formula; space group; theory; remark; mean electron effective mass [electron masses]
BaMg₂As₂O₈; R3̄, rhombohedral; DFT (r2SCAN); -; 0.45
yttrium scandium aluminum nitride YScAl₂N₄; P2/m, monoclinic; mBEEF; -; 0.39
hafnium zirconium tin sulfide HfZrSn₂S₈; Cm, monoclinic; r²SCAN+D3(BJ)+SOC; doubtful; 0.62
Na₂AgTlBr₃Cl₃; P1, triclinic; DFT (PBEsol); -; 0.44
LiZrRhSn; F-43m; DFT (PBEsol); -; 2.82
zinc lead telluride ZnPb₃Te₄; R3m, rhombohedral; DFT (r2SCAN); -; 0.44
calcium zinc oxide Ca₂ZnO₃; Cc, monoclinic; LMBJ; -; 0.55
copper indium aluminum telluride CuIn₄AlTe₈; P4̄2m, tetragonal; r²SCAN+D3(BJ)-ATM; doubtful; 0.20
Si₃GeSn₂; I4̄m2, tetragonal; TASK; -; 0.15
cesium rubidium thallium chloride CsRb₂TlCl₄; I4/mmm, tetragonal; r²SCAN+D3(BJ)-ATM; -; 0.74
BaCdBiF; P4/nmm; AK13; -; 0.21
In2Ga2AsSb3; Pm; HISS; -; 0.04
CaGa2SiP3N; Cm; DFT (PBEsol); -; 0.18
CdC₂N₂Se₂; C2/c, monoclinic; LMBJ; doubtful; 1.55
bismuth chromium indium oxide Bi₂CrInO₆; R3, rhombohedral; DFT (r2SCAN); -; 0.61
Sr4PbO5; I4; DFT (PBEsol); -; 0.72
ordered Mg₀.₈Zn₀.₂Se; R3̄m, rhombohedral; DFT (r2SCAN); -; 0.31
HgMg₃TeSe₃; R3m, rhombohedral; DFT-LDA; -; 0.12
Ga₂AlSbAs₂; Cm, monoclinic; DFT (PBEsol); -; 0.04
CsRbH₂Cl₄; I422, tetragonal; mTASK; -; 1.12
K2Al2Po3Te; Fmm2; DFT (PBEsol); -; 0.29
calcium lanthanum niobium oxide Ca₂LaNbO₆; R3, rhombohedral; GAM; doubtful; 8.52
SnGe₄Si; P3m1, trigonal; MGGAC; -; 0.12
Cs2BaZn2Se4; C2/m; DFT (PBEsol); -; 0.23